Calculated properties

Ba₃AlF₉ (barium aluminum fluoride) in Pnma | r2SCAN | electron occupation of the 5p subshell per barium atom 5.9 | mean energy of the filled barium 5p states measured from the valence band edge -8.76 eV | electron occupation of the 3p subshell per aluminum atom 0.5 | mean energy of the filled aluminum 3p states measured from the valence band edge -3.51 eV | electron occupation of the 2p subshell per fluorine atom 5.8 | mean energy of the filled fluorine 2p states measured from the valence band edge -1.70 eV
Pt₁₅ZnSn₄ intermetallic in P4/mmm | r2SCAN | electron occupation of the 5p subshell per tin atom 2.5 | occupied Sn 5p band centre relative to E_F -5.32 eV
C₂₆H₂₄CoN₂O₁₂ in P1̄ | r2SCAN+rVV10 | electron occupation of the 2p subshell per nitrogen atom 3.4 | mean energy of the filled nitrogen 2p states measured from the valence band edge -5.16 eV | electron occupation of the 1s subshell per hydrogen atom 0.5 | mean energy of the filled hydrogen 1s states measured from the valence band edge -7.26 eV | electron occupation of the 3d subshell per cobalt atom 7.2 | mean energy of the filled cobalt 3d states measured from the valence band edge -1.72 eV
AgAl₂O₂(AsO₄) in C2/c | r2SCAN | electron occupation of the 4p subshell per arsenic atom 1.2 | mean energy of the filled arsenic 4p states measured from the valence band edge -6.22 eV | electron occupation of the 2p subshell per oxygen atom 5.1 | mean energy of the filled oxygen 2p states measured from the valence band edge -3.44 eV
KGdCdTe₃ (potassium gadolinium cadmium telluride) in Cmcm | r2SCAN+rVV10 | electron occupation of the 3p subshell per potassium atom 6.0 | mean energy of the filled potassium 3p states measured from the valence band edge -13.96 eV | electron occupation of the 5d subshell per gadolinium atom 1.9 | electron occupation of the 4f subshell per gadolinium atom 7.1 | mean energy of the filled gadolinium 4f states measured from the valence band edge -5.22 eV | electron occupation of the 4d subshell per cadmium atom 10
HgGeI₄ in C2/m | r2SCAN+rVV10 | electron occupation of the 5d subshell per mercury atom 10 | mean energy of the filled mercury 5d states measured from the valence band edge -6.43 eV | electron occupation of the 4s subshell per germanium atom 2.0 | mean energy of the filled germanium 4s states measured from the valence band edge -6.47 eV | electron occupation of the 4p subshell per germanium atom 1.9 | electron occupation of the 5p subshell per iodine atom 5.3
SrTiSi2O7 in Cmcm | r2SCAN | electron occupation of the 3d subshell per titanium atom 2.0 | mean energy of the filled titanium 3d states measured from the valence band edge -2.22 eV | electron occupation of the 3p subshell per silicon atom 0.9 | mean energy of the filled silicon 3p states measured from the valence band edge -4.60 eV | electron occupation of the 2p subshell per oxygen atom 5.1 | mean energy of the filled oxygen 2p states measured from the valence band edge -2.43 eV
CsK₂SbI₆ in R3 | r2SCAN+rVV10 | electron occupation of the 5p subshell per antimony atom 2.4 | electron occupation of the 5p subshell per iodine atom 5.5 | mean energy of the filled iodine 5p states measured from the valence band edge -1.05 eV